| compound | space group | case | method | mean density of states in a window of roughly ±0.2 eV centred on E_F [states/eV per atom] | strain energy E_s [meV per atom] | tension-positive uniaxial stress [GPa] |
|---|---|---|---|---|---|---|
| CoNiGe4 | R-3m | -1% uniaxial strain along [0001] | PBEsol | 0.340 | 0.649 | -1.414 |